A phosphorus substitutional on oxygen (P_O) in monoclinic HfO2 (O site in a shell of 4 Hf, mean radius 2.20 Å, charge states +4 and +3 with net moments of 1 μB and 0 μB respectively) was studied in r2SCAN (remark: it has rearranged away from the named sites; one charge is never the lowest (negative U)), where its mass-weighted lattice relaxation ΔQ between the +4 and +3 charge states equals 2.42 amu^½ Å and its max. atomic displacement, +4/+3 equals 0.11 Å.